When one Cl2 molecule on free-standing graphene with a six-atom hole (one ring) whose 6 rim atoms are replaced by O is calculated with rev-vdW-DF2 on r2SCAN+rVV10 geometries (remark: r2SCAN+rVV10 missed its lab check on the few such cases measured; some fragments have no bond to the sheet; one such state, which may not be the lowest), the energy relative to the free gas (dissociated) is 0.248 eV.
When one H2O molecule on free-standing monolayer h-BN with a ten-atom hole (two fused rings) whose 8 rim atoms each carry one H (the relaxed defect's two sides differ, and one is called the upper) is calculated with r2SCAN+rVV10 (remark: r2SCAN+rVV10 missed its lab check on the few such cases measured; bonds of the sheet break open; the molecule pulls one of the sheet's atoms from its place; H2 comes free of the sheet; one such state, which may not be the lowest), the energy relative to the free gas (dissociated) is -0.96 eV.
We ran rev-vdW-DF2 on r2SCAN+rVV10 geometries on one CH4 molecule on free-standing pristine hexagonal bilayer SiO2 (remark: r2SCAN+rVV10 missed its lab check on the few such cases measured; partly strain, at r2SCAN+rVV10's lattice constant) and found that its permeation transition-state energy relative to the gas phase is 1.91 eV, its permeation barrier from the physisorbed state is 2.02 eV and its E(highest point of passage) − E(well inside the opening) is 1.47 eV.
When one HF molecule on free-standing monolayer 1H-WS2 with two S vacancies, one in each face and as close as they can be is calculated with rev-vdW-DF2 on r2SCAN+rVV10 geometries (remark: r2SCAN+rVV10 missed its lab check on the few such cases measured; one such state, which may not be the lowest), the energy relative to the free gas (dissociated and chemisorbed) is -0.63 eV.
We ran HSE06-D3(BJ) on r2SCAN+rVV10 geometries on freestanding single-vacancy graphene (one C removed) with one He atom on it (remark: r2SCAN+rVV10 missed its lab check on the few such cases measured; partly strain, at r2SCAN+rVV10's lattice constant) and found that its permeation transition-state energy relative to the gas phase is 3.43 eV.
We ran r2SCAN+rVV10 on a single Ar atom on freestanding graphene with a pore formed by removing one C₆ ring and replacing the 6 edge atoms with N (remark: r2SCAN+rVV10 missed its lab check on the few such cases measured) and found that its permeation transition-state energy relative to the gas phase is 0.66 eV, its E_ads (physisorption, negative = bound) is -0.152 eV and its permeation barrier from the physisorbed state is 0.81 eV.
When one Ar atom on free-standing pristine monolayer h-BN is calculated with rev-vdW-DF2 on r2SCAN+rVV10 geometries (remark: r2SCAN+rVV10 missed its lab check on the few such cases measured; bonds of the sheet break open; partly strain, at r2SCAN+rVV10's lattice constant), the permeation transition-state energy relative to the gas phase is 12.93 eV and the permeation barrier from the physisorbed state is 13.02 eV.
When one H2O molecule on free-standing monolayer 1H-MoS2 with two S vacancies, one in each face and as close as they can be is calculated with HSE06-D3(BJ) on r2SCAN+rVV10 geometries (remark: r2SCAN+rVV10 missed its lab check on the few such cases measured; one such state, which may not be the lowest), the energy relative to the free gas (dissociated and chemisorbed) is -2.18 eV.